Simulation summary

Calculations on MoO2Cl2/Si(111)-(2×2) adatom/rest-atom reconstruction (bare) (coverage 0.65 per nm², reacted: split into MoO2Cl (on Si) and Cl (on Si), 1 Mo-Cl bond opened) with RPBE-D3//r2SCAN+rVV10 (remark: the same calculation in r2SCAN+rVV10 missed its lab check; other products may be lower) yield a reactive adsorption energy E_ads vs. gas-phase adsorbate (more negative = stronger binding) of -3.14 eV.